Simulation summary

crystal; system; functional; remark; activation energy of the vacancy hop relative to Pd's own (barrier difference less binding) [eV]
Nb-for-Pd substitution in amorphous Pd80Si20; mean over sites; RPBE on r2SCAN geometries; "the same calculation in r2SCAN missed its lab check; a learned potential made the glass; other atoms move most in some hops; some hops differ from the host atom's; some hops end in hardly any well; sites were chosen for an easy hop of the host's atom"; 0.17